First-principles data

compound	space group	system	functional	remark	calculated band gap Eg [eV]
(11-20) AlGaSe₃ surface	R3c	6.4 Å thick film	HSE	doubtful: the cells may differ in a second way, such as a distortion that only some of them made, so their differences needn't come from the stated change	1.67
Hf₅Sc₃N₈	R-3m	-	HLE17	-	0.00
delta′-Ti₂N	I4₁/amd	-	HISS	-	0.00
(110) MoNb₄Ta₄ surface	I4/mmm	13.8 Å thick film	HSE	-	0.00